Calculated properties

[r²SCAN] Ba3MnN3 (space group P63/m), (10-11) surface: work function = 2.07 eV